Simulation summary

Compound  Symmetry  Theory  DOS within ~0.4 eV of E_F [states/eV per atom]  DOS spin polarization near E_F [%]  Highest Γ-point phonon frequency of the simulation cell [cm-1]  Maximum local spin moment [μB]
Mn3MoS8 (manganese molybdenum sulfide)  R-3m, #166  r2SCAN+rVV10  0.302  68.91  359.5  3.256